Crystal, Case, Theory, Remark, NQCC C_Q for Ga-71 [MHz], Electric field gradient asymmetry parameter
reduced-density amorphous InGaZnO₄ (ρ = 5.53 g cm⁻³), "Ga atom (bonded to 4 O at 1.82 to 1.90 Å), defect-free, quenched sample 6", r2SCAN, such values missed their lab check; a learned potential made the glass, 21.3, 0.51